Calculated properties

* tetragonal Ti₂IrCo intermetallic in P4/mmm, neutral cobalt antisite on the titanium site, calculated in a cell of 32 atoms: PBE mean outward displacement of first-shell atoms from the defect site 0.004 Å, displacement d_max of the most displaced host atom 0.226 Å
* SnSi2 in Cm, neutral Si vacancy (next to 2 Si and 2 Sn), 30-atom cell: PBE mean outward displacement of first-shell atoms from the defect site -0.125 Å, displacement d_max of the most displaced host atom 0.361 Å
* HfZrTi2N4 in I-4m2, neutral N vacancy (next to 1 Hf, 3 Ti and 2 Zr), 32-atom cell: PBE mean outward displacement of first-shell atoms from the defect site 0.053 Å, displacement d_max of the most displaced host atom 0.101 Å
* orthorhombic manganese cobalt nitride (Mn₂Co₂N) in Cmmm, neutral cobalt vacancy, calculated in a cell of 25 atoms: PBEsol mean outward displacement of first-shell atoms from the defect site -0.027 Å, displacement d_max of the most displaced host atom 0.085 Å
* trigonal gallium aluminum nitride (GaAlN₂) in P3m1, neutral aluminum vacancy, 36-atom supercell at +0.5% (0001) epitaxial strain: PBEsol mean outward displacement of first-shell atoms from the defect site 0.237 Å, displacement d_max of the most displaced host atom 0.239 Å
* triclinic Ga₄Al₄As₃Sb₅ in P1, neutral arsenic antisite on the aluminum site (site 1 of 4), calculated in a cell of 32 atoms: PBE mean outward displacement of first-shell atoms from the defect site 0.101 Å, displacement d_max of the most displaced host atom 0.123 Å
* orthorhombic scandium indium nitride (Sc₃InN₄) in Cmmm, neutral nitrogen vacancy (next to 1 In and 5 Sc), calculated in a cell of 32 atoms: PBEsol mean outward displacement of first-shell atoms from the defect site 0.045 Å, displacement d_max of the most displaced host atom 0.225 Å
* rhombohedral ScAlCTe in R3m, neutral scandium vacancy, calculated in a cell of 28 atoms: PBEsol mean outward displacement of first-shell atoms from the defect site 0.671 Å, displacement d_max of the most displaced host atom 0.687 Å
* orthorhombic hafnium zirconium titanium nitride (HfZrTiN₃) in Imm2, neutral titanium vacancy, calculated in a cell of 30 atoms: PBEsol mean outward displacement of first-shell atoms from the defect site 0.119 Å, displacement d_max of the most displaced host atom 0.157 Å
* perovskite cesium cadmium fluoride, neutral cadmium vacancy, calculated in a cell of 35 atoms: PBE mean outward displacement of first-shell atoms from the defect site 0.283 Å, displacement d_max of the most displaced host atom 0.286 Å
* orthorhombic titanium niobium nitride (Ti₂NbN₃) in Immm, neutral niobium vacancy, calculated in a cell of 30 atoms: PBE mean outward displacement of first-shell atoms from the defect site 0.023 Å, displacement d_max of the most displaced host atom 0.150 Å
* CrB-type YbSi, neutral ytterbium vacancy, calculated in a cell of 32 atoms: r2SCAN mean outward displacement of first-shell atoms from the defect site 0.025 Å, displacement d_max of the most displaced host atom 0.096 Å
* Cu3Au-type TiZn₃, neutral titanium vacancy, calculated in a cell of 32 atoms: PBEsol mean outward displacement of first-shell atoms from the defect site -0.055 Å, displacement d_max of the most displaced host atom 0.055 Å
* ZrCoBi in F-43m, neutral Bi-on-Co antisite, 24-atom cell: r2SCAN mean outward displacement of first-shell atoms from the defect site 0.306 Å, displacement d_max of the most displaced host atom 0.309 Å
* trigonal Zn₂SSe in P3m1, neutral sulfur vacancy (site 1 of 3), calculated in a cell of 48 atoms: PBEsol mean outward displacement of first-shell atoms from the defect site -0.231 Å, displacement d_max of the most displaced host atom 0.732 Å
* monoclinic Sn₂GeSiO₈ in P2, neutral germanium antisite on the silicon site, calculated in a cell of 48 atoms: r2SCAN mean outward displacement of first-shell atoms from the defect site 0.077 Å, displacement d_max of the most displaced host atom 0.093 Å
* rhombohedral Ga₂NP in R3m, neutral gallium vacancy (next to 3 N and 1 P), calculated in a cell of 28 atoms: PBEsol mean outward displacement of first-shell atoms from the defect site 0.251 Å, displacement d_max of the most displaced host atom 0.444 Å
* Mg2ZnO3 in P2/m, neutral Zn-on-Mg antisite (site 3 of 3), 48-atom cell: r2SCAN mean outward displacement of first-shell atoms from the defect site 0.025 Å, displacement d_max of the most displaced host atom 0.026 Å
* tetragonal magnesium zinc oxide (MgZn₃O₄) in I4̄2m, neutral magnesium antisite on the zinc site (site 1 of 2), calculated in a cell of 32 atoms: PBEsol mean outward displacement of first-shell atoms from the defect site -0.009 Å, displacement d_max of the most displaced host atom 0.017 Å
* B2 LiHg, neutral lithium vacancy, calculated in a cell of 32 atoms: r2SCAN mean outward displacement of first-shell atoms from the defect site -0.076 Å, displacement d_max of the most displaced host atom 0.076 Å
* monoclinic SnGeSiN₄ in Cm, neutral germanium vacancy (6-fold site), calculated in a cell of 28 atoms: PBE mean outward displacement of first-shell atoms from the defect site 0.096 Å, displacement d_max of the most displaced host atom 0.248 Å
* tetragonal cuprous oxide in P4₂/nnm, neutral oxygen vacancy, 24-atom supercell at +0.8% (001) epitaxial strain: PBEsol mean outward displacement of first-shell atoms from the defect site -0.325 Å, displacement d_max of the most displaced host atom 0.326 Å
* MgZnGa4O8 in F-43m, neutral O vacancy (next to 3 Ga and 1 Zn), 28-atom cell: PBEsol mean outward displacement of first-shell atoms from the defect site -0.096 Å, displacement d_max of the most displaced host atom 0.341 Å
* orthorhombic cobalt nickel silicide (CoNiSi₂) in Pmc2₁, neutral silicon vacancy (next to 4 Co, 2 Ni and 2 Si), calculated in a cell of 32 atoms: PBEsol mean outward displacement of first-shell atoms from the defect site 0.002 Å, displacement d_max of the most displaced host atom 0.111 Å
* monoclinic indium gallium aluminum nitride (InGa₃Al₄N₈) in Pm, neutral aluminum vacancy (site 1 of 4), calculated in a cell of 32 atoms: PBEsol mean outward displacement of first-shell atoms from the defect site 0.237 Å, displacement d_max of the most displaced host atom 0.310 Å
* B3N2P in Cm, neutral P vacancy (site 2 of 2), 36-atom cell: PBE mean outward displacement of first-shell atoms from the defect site -0.153 Å, displacement d_max of the most displaced host atom 0.420 Å
* tetragonal indium gallium antimonide (InGaSb₂) in P4̄m2, neutral antimony vacancy (next to 4 In), calculated in a cell of 24 atoms: PBE mean outward displacement of first-shell atoms from the defect site -0.217 Å, displacement d_max of the most displaced host atom 1.185 Å
* monoclinic Cd₂Zn₃S₄Se in Cm, neutral zinc antisite on the cadmium site (next to 3 S and 1 Se), calculated in a cell of 30 atoms: PBE mean outward displacement of first-shell atoms from the defect site -0.157 Å, displacement d_max of the most displaced host atom 0.233 Å
* half-Heusler TaFeSb, neutral iron antisite on the antimony site, calculated in a cell of 24 atoms: r2SCAN mean outward displacement of first-shell atoms from the defect site -0.057 Å, displacement d_max of the most displaced host atom 0.057 Å
* hexagonal WMo₃S₆Se₂ in P6̄m2, neutral tungsten antisite on the molybdenum site (site 1 of 2), calculated in a cell of 36 atoms: PBE+D3(BJ) mean outward displacement of first-shell atoms from the defect site 0.000 Å, displacement d_max of the most displaced host atom 0.005 Å
* Ta3NbS8 in Pmm2, neutral Ta vacancy (site 1 of 3), 24-atom cell: PBE+D3(BJ) mean outward displacement of first-shell atoms from the defect site 0.025 Å, displacement d_max of the most displaced host atom 0.098 Å
* cubic Ta₆InPb intermetallic in Pm3̄, neutral indium antisite on the lead site, calculated in a cell of 32 atoms: PBE mean outward displacement of first-shell atoms from the defect site -0.032 Å, displacement d_max of the most displaced host atom 0.033 Å